Calculated properties

compound  symmetry  case  theory  remark  result
interstitial H in amorphous In-Ga-Zn oxide (In:Ga:Zn = 1:2:1)  -  171-atom sample no. 6  HISS  a learned potential made the glass; the activation energy is too high, to judge by measurements  percolation barrier for migration, referenced to the deepest site, charge +1 1.18 eV
Rh(EtCp)(CO)2 adsorbed on Rh(111) precovered with 10.2 O per nm²  -  supercell area of 1.57 nm²  RPBE//rev-vdW-DF2  the same calculation in rev-vdW-DF2 missed its lab check on clean surfaces  E_ad (negative = bound) 0.15 eV
β-Si3N4(0001) with 6.0 NH2 and 6.0 NH per nm²  -  etch step (*N)2(*NH)Si(OCH3) + HCl(g) → (*N)2(*NH)SiCl + CH3OH(g) (HCl replacing OCH3), 1.50 nm² cell  r2SCAN+rVV10  -  change in outward dipole moment per cell after the reaction step and removal of any gaseous product, relative to the surface before the step -0.18 e Å
Ga_As near the Al₂O₃/cation-terminated In₀.₅Ga₀.₅As(001) interface  -  at a depth of 0.7 Å in In₀.₅Ga₀.₅As from interface 2 with Al₂O₃, bottom In₀.₅Ga₀.₅As(001) face with cation termination, site with bonds to 2 Ga and 2 In  HISS  one site in one model; one charge is only metastable; its depth differs with its charge; the same calculation in HSE06 missed its lab check  trap energy E_T − E_V for the -1/-2 transition, with respect to the In₀.₅Ga₀.₅As valence band 0.89 eV
gaseous ScH3  -  name: scandium trihydride  G0W0@ωB97X-D3(BJ)//ωB97X-D3(BJ)  not checked against measurements  ionization energy of occupied level 1, counted from the highest, degenerate levels grouped 10.2 eV; ionization energy of occupied level 2, counted from the highest, degenerate levels grouped 11.3 eV; ionization energy of occupied level 3, counted from the highest, degenerate levels grouped 39.7 eV
Si  -  defect pair of a substitutional tin impurity and a substitutional gold impurity, charge 0, spin 1/2, about Cs symmetry, nucleus: Si with 4 Si at 2.36 Å, 3.82 Å from the atom with the most spin, mean of 2 alike  DD-PBE0 on HSE06 geometries  -  N↑ − N↓ in the atom's Voronoi cell 0.031 electrons
(1̄11) face of bare monoclinic ZrO₂  -  ordered monolayer of the alcohol C8H18O (R-OH → RO* + H*, R = octyl, H* on a surface anion), 2-molecule cell, 4.51 molecules/nm²  rev-vdW-DF2  this kind of calculation missed its lab check; protons moved, so the layer isn't quite the equation's product  monolayer thickness (top atom of the uncoated surface to top atom of the molecules, excluding H) 9.0 Å
VSi₂  P6₂22, no. 180  helium diffusing interstitially, along [001], the fastest diffusion direction  PBEsol + harmonic transition-state theory on rescaled r2SCAN geometries and vibrations  not checked against measurements; rough, as the barrier is comparable to kT; most of the impurity would be trapped at vacancies, so a measured diffusivity would be lower; reaching this path from the most stable site may cost more  log10 diffusivity (m²/s, T = 100 °C) -7.9; log10 diffusivity (m²/s, T = 400 °C) -7.3; log10 diffusivity (m²/s, T = 800 °C) -7.0; apparent activation energy of the diffusion coefficient at 400 °C 0.10 eV; log10 of the diffusion pre-exponential factor D_0 (m²/s) at 400 °C -6.6
α-cristobalite SiO₂(101) with 4.9 single Si-OH groups per nm²  -  reaction O-Fe(C5H5)* + O3 → O-Fe(C5H5O3)* (oxidant's insertion; following O-H* + FeCp2 → O-Fe(C5H5)* + CpH; the grafted Fe is bonded to one O and one OH of the surface), 1.63 nm² supercell  rev-vdW-DF2//r2SCAN+rVV10  not checked against measurements; a barrierless path may exist; one determinant describes ozone poorly  forward barrier from an intermediate state 0.29 eV; apparent barrier referenced to separated reactants -0.68 eV; E_a,rev 0.54 eV
amorphous ternary oxide containing gallium and zinc in a mole ratio of 5 to 1  -  H atom (of a hydroxyl; nearest O at 0.989 and 1.75 Å; its O has Ga at 1.88 Å (which has 5 O), Ga at 2.07 Å (5 O)) at interstitial H (charge -1; as a hydroxyl; nearest metals Ga at 2.3 Å, Ga at 2.6 Å, Ga at 2.7 Å, Zn at 3.0 Å and Ga at 3.2 Å)  LAK on r2SCAN geometries  such values missed their lab check, which had only other elements; a learned potential made the glass; metals trap two of the electrons; includes a lasting rearrangement of the glass  NQCC C_Q for ²H 0.225 MHz; asymmetry parameter η of the electric field gradient tensor 0.03
NiCp(NO) adsorbed on Ni/Si-terminated NiSi(111) precovered with 5.2 CH3 per nm²  -  1.16 nm² cell  optB88-vdW//rev-vdW-DF2  the same calculation in rev-vdW-DF2 missed its lab check on clean surfaces; the layer rearranges into a higher form than its reference, and a lower one may exist; an adsorbed state may be short-lived  E_ad (negative = bound) -0.93 eV; coverage-induced change in adsorption energy from the clean surface (positive if weaker) 1.93 eV
zinc blende Al0.75Sc0.25N with Be on 2.08% of the cation sites and O on 2.08% of the anion sites  -  stress-free, one quasi-random Al35Sc12BeN47O cell  PBEsol  not checked against measurements  cell length a 4.487 Å
dissociation of adsorbed Mo(CH₂CHCHCH₂)₃ into adsorbed Mo(CH₂CHCHCH₂)₂(CH₂CHCHCH) and H on CH₂CHCHCH₂-precovered Mo(110) (1.7 CH₂CHCHCH₂ per nm²)  -  supercell area of 1.75 nm²  r2SCAN+rVV10//rev-vdW-DF2  the same calculation in rev-vdW-DF2 missed its lab check on clean surfaces' barriers; the clean surface was searched harder than the layer  ΔΔE_TS (covered − clean, each vs. gas phase) 2.98 eV
SnSSe(Se-Sn-S)/SnS₂ in AbC BcA stacking, SnSSe on top and its atoms listed from the bottom  -  stacking order: bottom → top, anions: uppercase, in-plane lattices: strained to match  rev-vdW-DF2  not checked against measurements  energy of the valence band top measured from the vacuum level above -6.386 eV; CBM energy referenced to the top-surface vacuum level -5.939 eV
gaseous Ru(OMe)3  -  name: trimethoxoruthenium  G0W0@ωB97X-D3(BJ)//ωB97X-D3(BJ)  not checked against measurements  ionization energy of occupied level 1, counted from the highest, degenerate levels grouped 8.2 eV; ionization energy of occupied level 2, counted from the highest, degenerate levels grouped 8.2 eV; ionization energy of occupied level 3, counted from the highest, degenerate levels grouped 8.6 eV; ionization energy of occupied level 4, counted from the highest, degenerate levels grouped 10.2 eV; ionization energy of occupied level 5, counted from the highest, degenerate levels grouped 10.6 eV; ionization energy of occupied level 6, counted from the highest, degenerate levels grouped 11.4 eV
amorphous ternary oxide containing indium and gallium in a mole ratio of 1 to 2  -  O atom (of a hydroxyl; neighbours Ga at 2.09 Å (which has 5 O), In at 2.23 Å (5 O), In at 2.35 Å (6 O); H at 1.007 Å; 1.01 Å from the defect) at interstitial H (charge +1; as a hydroxyl; nearest metals Ga at 2.3 Å, In at 2.4 Å, In at 2.6 Å, Ga at 2.7 Å and In at 2.9 Å), spectrum broadened by 1 eV, photon energies calibrated using the experimental ZnO peak  r2SCAN with a full core hole  not checked against measurements; a learned potential made the glass  X-ray absorption cross-section σ at O K-edge peak 1 of 3 0.80 Mb; absolute height of the 2nd of 3 peaks in the oxygen K-edge absorption spectrum 0.78 Mb; O K-edge absorption cross section at the 3rd of 3 peaks 1.28 Mb
zinc-blende BN  -  defect pair of a magnesium-on-boron substitution and a carbon-on-nitrogen substitution, charge -1, spin 1/2, about C3v symmetry, nucleus: Mg with 3 N at 1.83 Å and 1 C at 1.88 Å, part of the defect, 1.88 Å from the atom with the most spin  HSE06  the isotropic part lacks core polarization  ²⁵Mg isotropic hyperfine coupling constant -36.6 MHz; axial component b of the ²⁵Mg hyperfine tensor (A_∥ = A_iso + 2b) -6.93 MHz
bilayer of H-MoSeTe (Te-Mo-Se from the bottom) on H-MoSeTe (Se-Mo-Te from the bottom) in AbA CbC stacking  -  stacking listed bottom to top, anions in uppercase  r2SCAN+rVV10  not checked against measurements  E − E(AbA BaB) 39.78 meV per unit cell; vdW gap d_vdW (atomic plane to atomic plane) 3.845 Å; rigid-layer shear mode frequency 7.3 cm^-1; interlayer breathing mode of rigid layers 22.8 cm^-1
SiGe (F-43m) with Cd on 6.25% of the Si sites (1.5×10²¹ cm⁻³)  -  ordered alloy, periodic array of neutral dopants, at the undoped r2SCAN lattice, no spin-orbit coupling  TASK on r2SCAN geometries  not checked against measurements  rigid-band Fermi energy measured downward from the valence band edge of the dopant-free host at matched hole density 0.744 eV; N(E_F) of the undoped host with rigid bands at the same hole concentration 7e+21 per eV per cm³
cleavage of NbF₅* into NbF₄* + F* on a NbSi₂(101̄2) slab terminated by Si and pre-covered by 3.3 N(CH₃)₂ per nm²  -  supercell area of 1.53 nm²  harmonic transition-state theory on r2SCAN+rVV10//rev-vdW-DF2  the same calculation in rev-vdW-DF2 missed its lab check on clean surfaces' barriers; the surface itself rearranges; an adsorbed state may be short-lived; the search may have missed a lower arrangement of the layer; may be too fast, as any rise to the separated fragments isn't counted  log10 of the forward rate constant in s⁻¹ at 200 °C 12.7; log10 of the forward rate constant in s⁻¹ at 300 °C 12.7; log10 of the forward rate constant in s⁻¹ at 400 °C 12.6
GaN  -  defect pair of a manganese-on-gallium substitution and an indium-on-gallium substitution, charge +2, spin 1, about C1 symmetry, nucleus: Ga with 4 N at 1.92 to 2.05 Å, 3.19 Å from the atom with the most spin  PBEsol on HSE06 geometries  -  ⁶⁹Ga quadrupole coupling constant 30.7 MHz; N↑ − N↓ in the atom's Voronoi cell 0.010 electrons
4H-SiC  -  defect pair of a boron-on-carbon substitution and an aluminum-on-silicon substitution, 4H polytype, charge -1, spin 1/2, on the hexagonal site of Si and the quasi-cubic site of C, about Cs symmetry, nucleus: C with 4 Si at 1.88 to 1.90 Å, 2.99 Å from the atom with the most spin  r2SCAN on HSE06 geometries  -  N↑ − N↓ in the atom's Voronoi cell 0.039 electrons
hydroxylated m-HfO₂(1̄11) (2.3 terminal OH nm⁻², 2.3 bridging OH nm⁻²)  -  reaction Fe(CO)5 → Fe(CO)4* + CO (neutral ligand's displacement), 1.31 nm² supercell  r2SCAN+rVV10  -  formed Fe-O bond length in the final state (FS) 2.13 Å
an O vacancy near the interface of SiO2 on 4H-SiC(1-100)  -  4.4 Å into the amorphous SiO2 from interface 1, at a site bonded to 2 Si  HSE06  one site in one model; this method missed its lab check; includes rebonding  mass-weighted distortion ΔQ (+2/0) 10.8 amu^½ Å
gas-phase ligand exchange WH2Cp2 + SiH2I2 → WHCp2I + SiH3I  -  -  transition-state theory with Eckart tunneling on ωB97M-V//ωB97X-D3(BJ)  not checked against measurements; part of the path wasn't followed, so the barrier may be higher  base-10 logarithm of the limiting high-pressure rate constant k_∞ in cm³ molecule⁻¹ s⁻¹ at 100 °C -29.7; base-10 logarithm of the limiting high-pressure rate constant k_∞ in cm³ molecule⁻¹ s⁻¹ at 200 °C -26.6; base-10 logarithm of the limiting high-pressure rate constant k_∞ in cm³ molecule⁻¹ s⁻¹ at 300 °C -24.6; base-10 logarithm of the limiting high-pressure rate constant k_∞ in cm³ molecule⁻¹ s⁻¹ at 400 °C -23.2
Σ3 (111) symmetric tilt grain boundary about [11̄0] in CsCl-type RuAl  -  extension normal to the interface at 0 K, in-plane cell vectors frozen, 28-site bicrystal, minimum width 4.2 Å, interfaces 12 Å apart, 450 eV kinetic energy cutoff, strain relative to the solute-free bicrystal length, tensile stress positive  RPBE  -  normal stress σ at a strain of 0% 0.4 GPa; normal stress σ at a strain of 3% 8.5 GPa; normal stress σ at a strain of 6% 14.6 GPa; normal stress σ at a strain of 9% 19.2 GPa; normal stress σ at a strain of 12% 22.6 GPa; normal stress σ at a strain of 15% 24.9 GPa
Al₃Nb  I4/mmm, no. 139  D0_22 structure, biaxial tension in (001) with ε₁₁ = ε₂₂, σ₃₃ = 0 along the plane normal  r2SCAN  -  relative volume change at 0.8% biaxial strain 1.3 %; relative volume change at 2% biaxial strain 3.3 %; relative volume change at 4% biaxial strain 6.6 %; relative volume change at 6% biaxial strain 9.9 %; relative volume change at 8% biaxial strain 13.1 %; relative volume change at 10% biaxial strain 16.2 %
MgZnSe2  P-4m2  Re on Mg's site, an ordered alloy, with the pure elements as reservoirs  HSE06  a hybrid suits this metal reservoir poorly; not checked against measurements  formation energy (E_F = E_g/2) 5.29 eV; lowest-formation-energy charge state at midgap 1 e; formation energy E_f of the defect with charge +3 for a Fermi level at the top of the valence band 2.79 eV; formation energy E_f of the defect with charge +2 for a Fermi level at the top of the valence band 2.94 eV; formation energy E_f of the defect with charge +1 for a Fermi level at the top of the valence band 3.81 eV; formation energy E_f of the defect with charge 0 for a Fermi level at the top of the valence band 5.50 eV
amorphous ternary oxide containing gallium and zinc in a mole ratio of 1 to 2  -  O atom (bonded to 4 Zn; 3.22 Å from the defect) at an O vacancy holding one H (charge +1; as H on metal; the missing O was bonded to 1 Ga and 3 Zn; nearest metals Zn at 1.8 Å, Zn at 1.9 Å, Zn at 2.8 Å, Ga at 3.0 Å and Zn at 3.2 Å)  HSE06 on r2SCAN geometries  such values missed their lab check; a learned potential made the glass; includes a lasting rearrangement of the glass  C_Q (e²qQ/h) of ¹⁷O 2.84 MHz
amorphous ternary oxide containing indium and zinc in a mole ratio of 1 to 2  -  Zn atom (bonded to 5 O at 1.95 to 2.46 Å), pristine, quenched model 7  LAK on r2SCAN geometries  such values missed their lab check; a learned potential made the glass  QCC C_Q for Zn-67 16.2 MHz
HfSiO4  I41/amd  vanadium (V, which isn't a vacancy) on Hf's site, charge 0, spin 1/2, about D2d symmetry, nucleus: V with 8 O at 2.05 to 2.17 Å, part of the defect and with the most spin  HSE06  transition-metal guests' couplings missed their lab check; the orbital term is left out, and may be large  ⁵¹V isotropic HFCC -150 MHz; dipolar ⁵¹V hyperfine coupling T (A∥ = a_iso + 2T) -111 MHz
monoclinic (P21/c) HfO2 with Sc on 9.38% of the cation sites and V on 9.38% of the cation sites  -  stress-free, one quasi-random Hf26Sc3V3O64 cell  r2SCAN+rVV10  not checked against measurements  energy difference from the polar Pca2_1 phase, E − E(Pca2_1) -33.1 meV per formula unit